With DFT-r2SCAN, we obtain for Cr at the Σ11 (113)[1-10] symmetric tilt grain boundary in fcc Rh (substituting for Rh 1.3 Å from the boundary plane, one solute atom per 0.84 nm²) (remark: this method missed its lab check) an energy of the segregated solute minus that of the solute on a substitutional site in bulk Rh of -0.02 eV.